DFT results

Compound  Space group  System  Theory  Remark  On-site force constant of H (softest direction) [eV/Å²]  On-site force constant of H (intermediate direction) [eV/Å²]  On-site force constant of H (stiffest direction) [eV/Å²]
B3 AlAs  -  H dopant on an As site, charge state +2, H relaxed off-center  PBEsol  -  1.4  1.8  2.8
cubic BAs  -  H dopant on an As site, uncharged defect, hydrogen relaxed away from the ideal site  r2SCAN  -  2.7  2.7  24.8
ZB InP  -  H dopant on a P site, charge state +2, H relaxed off-center  HSE06  -  1.3  1.6  2.0
wurtzite AlN  #186  H interstitial, q = -1  r2SCAN  -  6.8  10.5  10.5
β-Ga2O3  C2/m  interstitial H, charge +1  PBEsol  rough, as an atom is too loosely held to be harmonic  4.1  7.1  7.4
rutile SnO2  -  H dopant on an O site, q = +1  PBEsol  rough, as a distortion around the defect is nearly unstable  1.9  2.1  3.8
C  #227  substitutional H, charge state -1, 2 unpaired electrons, off-center H  PBEsol  its small supercell probably lowers the symmetry; from a small supercell, whose images affect the defect strongly  5.5  5.6  30.3
BN  F-43m  interstitial H, charge -1  r2SCAN  -  13.1  13.1  25.0